DFT results

lanthanum ruthenium antimonide LaRuSb3 in Pbcm, orthorhombic by r2SCAN+rVV10 → density of electronic states at εF 0.50 per eV per atom
Zr9Mo4Ru in P63/mmc by r²SCAN → real part ε1 of the complex permittivity for 633 nm light -5.1, ε2 at 633 nm 29
Zr-Ni-Zn compound ZrNi3Zn2 in P-3m1, trigonal by r²SCAN → ⟨q_Bader⟩(Zr) 1.55 e, ⟨q_Bader⟩(Ni) -0.57 e, ⟨q_Bader⟩(Zn) 0.08 e
calcium tin selenide Ca2SnSe3 in P-3m1, trigonal by r2SCAN+rVV10 → electron effective mass m* 0.31 m_0